Calculated properties

r2SCAN run on tetragonal Pt2Na2B [P4/mbm] finished: atomic volume = 16 A^3/atom